V_PH complex close to the Al2O3/InP(001) (In-terminated) interface, 2.0 Å deep in InP, from interface 1 at its cation-terminated top (001) face bordering Al2O3 / HISS (remark: one site in one model; one charge is only metastable; includes a wider rearrangement of the stack; its depth differs with its charge; the same calculation in HSE06 missed its lab check) / transition level above valence band of InP (0/-1) 1.71 eV / transition level above valence band of InP (-1/-2) 1.93 eV
Al2O3(1-102) (α phase, clean surface), ordered monolayer of the carboxylic acid C5H10O2 (R-COOH → RCOO* + H*, R = butyl, H* on a surface anion), 4.11 molecules/nm², 1 per cell / rev-vdW-DF2 (remark: this kind of calculation missed its lab check; such changes were mostly too negative) / change in work function on coating (the step in the vacuum level, with no band bending) -1.47 eV
gaseous CrO2(OH)(OtBu), name: (tert-butoxo)(hydroxo)dioxochromium / G0W0@ωB97X-D3(BJ)//ωB97X-D3(BJ) (remark: not checked against measurements) / binding energy of occupied level 13 (counted from the highest, with levels of like energy grouped) 14.5 eV / binding energy of occupied level 14 (counted from the highest, with levels of like energy grouped) 14.8 eV / binding energy of occupied level 15 (counted from the highest, with levels of like energy grouped) 15.8 eV / binding energy of occupied level 16 (counted from the highest, with levels of like energy grouped) 16.0 eV / binding energy of occupied level 17 (counted from the highest, with levels of like energy grouped) 16.6 eV / binding energy of occupied level 18 (counted from the highest, with levels of like energy grouped) 17.2 eV
clean GaN(10-10), ordered monolayer of the thiol C2H6S (R-SH → RS* + H*, R = ethyl, H* on a surface anion), 2.43 molecules/nm², 2 per cell / r2SCAN+rVV10 on rev-vdW-DF2 geometries (remark: this kind of calculation missed its lab check; such changes were mostly too negative) / change in work function on coating (the step in the vacuum level, with no band bending) -0.72 eV
MgO in No. 225, pair made of B substituting for Mg and an O monovacancy, charge +2, spin 1/2, about Cs symmetry, nucleus: O with 6 Mg at 2.06 to 2.17 Å, 3.67 Å from the atom with the most spin, mean of 2 alike / r2SCAN on HSE06 geometries / quadrupole coupling eQVzz/h of ¹⁷O -0.67 MHz / net spin on the atom (in its Voronoi cell) 0.020 electrons
MoS2 in No. 194, 2H structure, (0001)[2-1-10] shear strain applied, other strain components free to relax / r2SCAN+rVV10 / true shear stress (at 1.4% shear strain) 0.21 GPa / true shear stress (at 3.5% shear strain) 0.49 GPa / true shear stress (at 5.2% shear strain) 0.62 GPa / true shear stress (at 6.1% shear strain) 0.65 GPa / true shear stress (at 7% shear strain) 0.65 GPa / true shear stress (at 7.9% shear strain) 0.64 GPa
Si on Ta's site in amorphous Ta50Si20N30, mean over sites / PBEsol on r2SCAN geometries (remark: not checked against measurements; a learned potential made the glass; some hops end in hardly any well; sites were chosen for an easy hop of the host's atom) / barrier to hop into a neighbouring Ta vacancy 0.98 eV
4H-SiC, pair made of vanadium substituting for Si and interstitial H, 4H polytype, charge -1, spin 1/2, on the hexagonal site of Si, about Cs symmetry, nucleus: Si with 4 C at 1.84 to 1.89 Å, 3.13 Å from the atom with the most spin, mean of 2 alike / HSE06 hybrid DFT (remark: a mean over unlike nuclei or directions) / net spin on the atom (in its Voronoi cell) 0.006 electrons / net s spin on the atom (in its PAW sphere) 0.002 electrons / net p spin on the atom (in its PAW sphere) 0.004 electrons
formation of CH3Si(CH3)2SiCl2CH3 from Si(CH3)4 and SiCl2 via gas-phase insertion / PBE0-D3(BJ)//ωB97X-D3(BJ) / reaction enthalpy at 298 K -171.4 kJ/mol
a-Ga-Zn-O (cation ratio Ga:Zn = 1:1), Zn atom (neighbours O at 1.95, 1.95 and 2.04 Å; H at 1.59 Å; nearest metal Zn at 2.98 Å; 1.59 Å from the defect) at interstitial H (charge -1; as H on metal; nearest metals Zn at 1.6 Å, Ga at 2.1 Å, Ga at 2.4 Å, Zn at 3.0 Å and Zn at 3.1 Å) / HSE06 ΔSCF on r2SCAN geometries (remark: not checked against measurements; a learned potential made the glass; usually not the lowest form at this charge; without the cell's charged background, about 0.2 eV higher per unit of positive charge) / core-level Zn 2p binding-energy shift (relative to its element's mean in the defect-free film) -0.47 eV
alpha-quartz SiO2 in No. 154, pair made of C substituting for O and P substituting for Si, minimum-energy configuration at every charge state / r2SCAN meta-GGA (remark: not checked against measurements) / relaxation volume (charge 0) 1.3 Å³
bare TiO2 anatase (101) surface, O atom (bonded to H and C; donating an H bond to O) of intact adsorbed hexafluoroacetylacetone (enol), at a coverage of 0.86/nm² / PBEsol ΔSCF on r2SCAN+rVV10 geometries (remark: its lab check passed, but had no case like this; at best metastable, as a reacted form is lower) / core-level O 1s binding energy (from the vacuum level of the adsorbate-free surface, calibrated to one measured line) 538.26 eV / core-level O 1s binding-energy shift (relative to the substrate's own line) 2.59 eV
gas-phase dissociative electron attachment e⁻ + SiCl2(NEt2) → SiCl2⁻ + NEt2 / CCSD(T)//ωB97X-D3(BJ) (remark: not checked against measurements) / thermochemical threshold energy at 0 K 1.12 eV
interfacial Ni at coincident Ru(0001)/3C-SiC(111) (Si-terminated), solute replacing Ru, d = 1.2 Å from the interface plane, solute density 1/0.76 nm⁻², coincidence cell 4:3, twist 30°, ε(SiC) = 1.4%, 1.4% / r2SCAN meta-GGA (remark: not checked against measurements; an idealized interface, with no sites tried inside the SiC) / segregation energy from a substitutional site in bulk Ru (negative if bound) -0.56 eV
bare tetragonal SrTiO3(001), TiO2-ended, ordered monolayer of the sulfonic acid C12H26O3S (R-SO3H → RSO3* + H*, R = dodecyl, H* on a surface anion) / BEEF-vdW on rev-vdW-DF2 geometries (remark: this kind of calculation missed its lab check) / packing density with the lowest energy per molecule (out of 2.2, 3.3 and 4.95) 3.30 molecules/nm²
Ge_In defect near the interface between amorphous HfO2 and the amorphous In3GaZn2O8 beneath it, a-In3GaZn2O8 side, 0.7 Å from interface 2, site with 6 O nearest neighbors / HSE06 hybrid DFT (remark: one site in one model; one charge is only metastable; the glass itself may hold the carrier; this method missed its lab check; includes rebonding) / vertical level above valence band of amorphous In3GaZn2O8 (charge -1 to 0) 1.38 eV / relaxation energy after the vertical transition (charge -1 to 0) 1.37 eV / mass-weighted displacement ΔQ between the charge states (0/-1) 7.6 amu^½ Å
zinc-blende GaP in No. 216, interstitial vanadium, in the energetically most favorable arrangement on its migration route / HSE06 hybrid DFT (remark: not checked against measurements) / relaxation volume (charge 0) 8.1 Å³
cubic Sc2O3 in No. 206, pair made of Zr substituting for Sc and interstitial H, minimum-energy configuration at every charge state / r2SCAN meta-GGA (remark: the pair may not be bound; one charge would lose its carrier to a band; not checked against measurements) / transition level above valence band (0/-2) 4.64 eV / pressure coefficient of the transition level's height above the valence band (0/-2) 19 meV/GPa / pressure coefficient of the transition level's depth below the conduction band (0/-2) -10 meV/GPa
Na2Si2O5 with an amorphous structure, reaction Na-O + NH3 → Na-NH2 + H-O of one molecule with one Na-O bond, one representative bond (d = 2.24 Å), attacked Na with 5 O neighbours, leaving O with 1 Si and 3 Na neighbours at 86°, 116°, 120° to the bond, pre-reaction complex / r2SCAN+rVV10 (remark: a learned potential made the glass; other bonds change too) / distance from the attacked Na to the leaving O 2.30 Å / distance from the attacked Na to the molecule's N 2.54 Å / distance from the molecule's N to the transferred H 1.03 Å / distance from the leaving O to the transferred H 1.83 Å
Si dangling bond with N, N, O back bonds plus an extra NH2, near the interface of Si2N2O and Si(001), distance from interface 2 into the amorphous Si2N2O: 3.4 Å / HSE06 hybrid DFT (remark: one site in one model; the passivant also bonds to other atoms) / net spin moment (charge state 0) 0.00 μB
interstitial H near the GeO2/Ge(110) interface, host a-GeO2, depth from interface 2: 0.9 Å, bonded neighbors: 1 O at q = +1, 1 O at q = -1 / HSE06 hybrid DFT (remark: one site in one model; one charge is only metastable; the H stays a proton, with its electrons on the stack's own atoms; this method missed its lab check; includes rebonding) / vertical level above valence band of Ge (charge 0 to +1) 0.22 eV / relaxation energy after the vertical transition (charge 0 to +1) 0.57 eV / mass-weighted displacement ΔQ between the charge states (+1/0) 5.7 amu^½ Å
short-circuited TiC(111)/Pca2_1-Hf0.5Zr0.5O2(001)/TiC(111) heterostructure with each electrode terminated by its Ti plane, 8 cation planes thick, ordered alloy, rock-salt TiC strained to fit the film, abrupt single-domain model, polarization counted from cubic fluorite, polarized from bottom to top, with one O moved from the film's outermost layer into the electrode at the top interface, one per 79 Å², neutral cell, planes counted from the interface that the polarization points away from / r2SCAN+rVV10 (remark: not checked against measurements; an electrode reconstructed; the defect may be spread over several sites; the film became distorted at an interface) / mean cation Bader charge in cation plane 7 2.45 e / mean cation Bader charge in cation plane 8 1.96 e
W/o-HfO2/W stack in short circuit ((001)-oriented Pca2_1 film, (110)-oriented metal), N = 8 cation planes, bcc W electrodes strained to the film lattice, abrupt monodomain model, P from the cubic (Fm-3m) fluorite reference, top interface modified by −1/2 O and +1/2 N per outermost cation, P toward the top interface / LDA on r2SCAN+rVV10 geometries (remark: the same calculation in HSE06 missed its lab check) / electron barrier (interface that the polarization points away from) 1.38 eV / electron barrier (interface that the polarization points toward) 1.11 eV / hole barrier (interface that the polarization points away from) 2.90 eV / hole barrier (interface that the polarization points toward) 3.18 eV
3-atom antimony cluster adsorbed on θ-TaN(0001) whose next N sites are all filled by NH, most favorable adsorption geometry found, cluster unreacted with the surface / RPBE (remark: the same calculation in r2SCAN+rVV10 missed its lab check; an idealized termination) / binding energy per atom against isolated adatoms (positive if bound) 1.51 eV / energy to detach one atom as an isolated adatom 1.96 eV / binding energy per atom against free atoms (positive if bound) 1.68 eV